compound, space group, method, quadrupole coupling size (Ru) [MHz], highest NQR line (Ru) [MHz], field gradient Vzz (Pd) [×10²¹ V/m²], field gradient's asymmetry (Pd), quadrupole coupling size (Pd) [MHz], highest NQR line (Pd) [MHz]
Sc2RuPdC, P4/mmm, r2SCAN meta-GGA, 269, 80.7, 9.24, 0.00, 148, 44.3